{"formula": "SnS2", "sg": "R-3m", "case": "+1.5% biaxial strain in the (10-10) plane, other dimensions held", "xc": "r2SCAN+D3(BJ)", "mean NN distance [Å]": 2.565, "shortest Sn–neighbor distance in the first coordination shell [Å]": 2.565, "d_max from Sn to its first coordination shell [Å]": 2.585}